Simulation summary

Calculations on GdMnCl6 (C2) with r2SCAN+U+rVV10 yield a μ_Gd of 6.93 μ_B and a μ_Mn of -3.77 μ_B.

With DFT (r2SCAN), we obtain for Zr5Pb3As (P63/mcm) a Fermi-level DOS projected onto Zr 4d orbitals (per eV per Zr atom) of 0.67, a Fermi-level DOS projected onto Pb 6s orbitals (per eV per Pb atom) of 0.005, a Fermi-level DOS projected onto Pb 6p orbitals (per eV per Pb atom) of 0.085, a Fermi-level DOS projected onto As 4s orbitals (per eV per As atom) of 0.005 and a Fermi-level DOS projected onto As 4p orbitals (per eV per As atom) of 0.19.

Calculations on BaSr8Ca3 (P-31m) with DFT (r2SCAN) yield a volume of 54.1 Å^3/atom.

With r2SCAN+rVV10, we obtain for C16H19NO (P-1) a shortest H–N bond length of 1.02 Å, a shortest C–H bond length of 1.08 Å, a shortest C–O bond length of 1.24 Å and a C–C nearest-neighbor distance of 1.35 Å.

Calculations on CaAl2(NH2)8 (Pc) with r2SCAN+rVV10 yield a mean Bader charge on calcium atoms of 1.59 e, a mean Bader charge on aluminum atoms of 2.51 e, a mean Bader charge on nitrogen atoms of -1.55 e and a mean Bader charge on hydrogen atoms of 0.36 e.

With r2SCAN+rVV10, we obtain for C10H18MnN2O8 (P21/c) an average QTAIM atomic volume of N of 12.0 Å^3, an average QTAIM atomic volume of H of 5.2 Å^3, an average QTAIM atomic volume of Mn of 10.0 Å^3, an average QTAIM atomic volume of C of 8.5 Å^3 and an average QTAIM atomic volume of O of 16.7 Å^3.

With r2SCAN+rVV10, we obtain for Y6Bi5Te (C2/m) an enthalpy of formation of -1.23 eV/atom.

Calculations on CaCu6Ge2 (P4/mmm) with DFT (r2SCAN) yield an electronic density of states at the Fermi level N(EF) of 0.28 per eV per atom.

Calculations on C10H8Br4Cu2S8 (P21/c) with r2SCAN+rVV10 yield an elastic tensor component C46 of 0.5 GPa.

Calculations on CaY2AlO (P4/mmm) with DFT (r2SCAN) yield a shortest Ca–O bond length of 2.36 Å, a shortest Y–O bond length of 2.37 Å and a shortest Y–Al bond length of 3.35 Å.

Calculations on Y2Zn5Sn (Cmcm) with DFT (r2SCAN) yield a real permittivity ε′ at 633 nm of -3.2 and an imaginary dielectric function ε2(633 nm) of 22.

Calculations on Tl2PuGeSe4 (P2/m) with r2SCAN+rVV10 yield a shortest Pu–Se bond length of 2.79 Å, a shortest Ge–Se bond length of 2.81 Å and a shortest Tl–Se bond length of 3.26 Å.

Calculations on NaHgMnCl6 (C2/c) with r2SCAN+U+rVV10 yield an energy above the hull (EAH) of 25 meV atom⁻¹, a ρ of 3.73 g/cc and a DFT+SOC formation energy of -1.250 eV/atom.

With r2SCAN+rVV10, we obtain for Sc6SnBi2Te3 (C2/m) a shortest Sc–Sn bond length of 2.86 Å, a shortest Sc–Bi bond length of 2.94 Å and a shortest Sc–Te bond length of 2.96 Å.

Calculations on Sr3Ag2Al9 (Immm) with DFT (r2SCAN) yield a L* (CIELAB colour) of 82, an a* of 1, a b* of -1 and a metric chroma C*ab of 1.

With DFT (r2SCAN), we obtain for Sr2Rh4Sn3As (P-4m2) an enthalpy of formation of -0.69 eV/atom.

Calculations on Ra2B2O5 (P-1) with r2SCAN shifted to the HSE06 gap yield a direct optical absorption onset E_onset at 1 μm⁻¹ of 5.88 eV, a calculated energy difference ΔE (absorption onset minus band gap) of 0.79 eV, a direct optical absorption onset E_onset at 10 μm⁻¹ of 6.69 eV, an absorption coefficient at 589 nm from direct transitions of 0.00 per μm and an ideal solar cell efficiency for a 0.5 μm thick absorber with direct absorption only of 0.0 %.

With r2SCAN shifted to the HSE06 gap, we obtain for double perovskite Sr2TmSbO6 a long-wavelength refractive index of 1.87, an electronic dielectric constant of 3.49, a n at 589 nm of 1.89, a long-wavelength refractive-index anisotropy of 0.009, a 589 nm birefringence of 0.010 and an Abbe's number of 50.

With DFT (r2SCAN), we obtain for ZrCoGe2 (P4/nmm) an electronic density of states at the Fermi level N(EF) of 0.43 per eV per atom.

With DFT (r2SCAN), we obtain for Sr3Zn2Ga (P4/mmm) an enthalpy of formation of -0.24 eV/atom.

With DFT (r2SCAN), we obtain for Y4PuSe5 (Immm) a magnitude of the spin contribution to the plutonium magnetic moment in the presence of SOC of 4.95 μ_B.

With DFT (r2SCAN), we obtain for gold-197 Mössbauer spectra of YbNi4Au (F-43m) a QS(Au) of 0.00 mm/s.

With DFT (r2SCAN), we obtain for Y2NbC2 (C2/c) a Fermi-level DOS projected onto Y 4d orbitals (per eV per Y atom) of 0.57, a Fermi-level DOS projected onto Nb 4d orbitals (per eV per Nb atom) of 0.52 and a Fermi-level DOS projected onto C 2p orbitals (per eV per C atom) of 0.093.

Calculations on BaIn (Pmma) with DFT (r2SCAN) yield an EFG tensor eigenvalue Vzz for Ba of -3.06 ×10²¹ V/m², a Ba quadrupolar asymmetry parameter ηQ of 0.59, a Ba quadrupolar coupling magnitude of 17.4 MHz, a highest ν_NQR(Ba) of 9.21 MHz, an EFG tensor eigenvalue Vzz for In of 5.63 ×10²¹ V/m² and an In quadrupolar asymmetry parameter ηQ of 0.89.

Calculations on SrPbF4 (P4/mmm) with DFT (r2SCAN) yield an energy above the hull (EAH) of 0.0 meV atom⁻¹, a cohesive energy of 4.75 eV/atom, a ρ of 6.13 g/cc and a DFT+SOC formation energy of -3.336 eV/atom.

With DFT (r2SCAN), we obtain for Ca4Au2N (I4/mmm) a real permittivity ε′ at 633 nm of -0.38 and an imaginary dielectric function ε2(633 nm) of 5.5.

With DFT (r2SCAN), we obtain for PdAu4Sn (C2/m) (remark: metallic, and in good metals electrons carry most of the heat) a K/μ of 7.10, a compressional wave velocity of 3.20 km/s, a transverse sound velocity of 1.10 km/s, an average acoustic velocity of 1.25 km/s, a Debye characteristic temperature of 143 K and a glass limit of κ_lat of 0.44 W/m-K.

Calculations on CaMg5S6 (C2/m) with hybrid DFT (HSE06) yield a calculated lowest direct bandgap of 4.53 eV and a calculated band gap including spin-orbit coupling of 4.10 eV.

With DFT (r2SCAN), we obtain for MnIrGe (P-62m) a volume magnetization μ0M of 1.04 T and a DOS spin polarization at EF of -16 %.

With r2SCAN+U+rVV10, we obtain for In2CrBr8 (C2/m) a CBM effective mass of 9.60 m0.

Calculations on Ti4Mn3Co (P4/mmm) with DFT (r2SCAN) yield a volume magnetization μ0M of 0.18 T and a DOS spin polarization at EF of -65 %.

Calculations on CoRuZnSn (F-43m) with DFT (r2SCAN) yield an electronic density of states at the Fermi level N(EF) of 0.27 per eV per atom.